Within TASK, interstitial H near the interface of SiO2 on the polar faces of 4H-SiC (1.2 Å into the amorphous SiO2 from interface 1, the Si face, (0001), of 4H-SiC against SiO2, bonded to 1 C at charge +2, bonded to 1 Si at charge -1) (remark: one site in one model; one charge is only metastable; includes a wider rearrangement of the stack; the same calculation in HSE06 missed its lab check) is found to have a transition level above valence band of 4H-SiC (+2/+1) of -0.56 eV.